Calculated properties

* one Se atom on a free-standing h-BN sheet, one layer thick, with a Stone–Wales bond-rotation defect, from-above landing site, relaxed defect with distinguishable upper and lower sides: r²SCAN+rVV10 (remark: the atom heals the defect) highest harmonic vibrational frequency of the guest (sheet fixed) 266 1/cm, ω_harm of the guest (2nd highest mode, fixed sheet) 191 1/cm, ω_harm of the guest (3rd highest mode, frozen sheet) 114 1/cm
* one Cl atom on free-standing graphene with a divacancy whose 4 rim atoms are replaced by N and O in turn, at the transition state for permeation: r²SCAN+rVV10 (remark: bonds of the sheet break open) highest harmonic vibrational frequency of the guest (sheet fixed) 426 1/cm, ω_harm of the guest (2nd highest mode, fixed sheet) 210 1/cm, ω_harm of the guest (3rd highest mode, frozen sheet) 117 1/cm